Computed values

BLYP predicts that titanium nickel silicide (Ti₇NiSi₈) (space group Pm, no. 6) has a DOS near EF (about ±0.4 eV) of 0.586 states/eV per atom.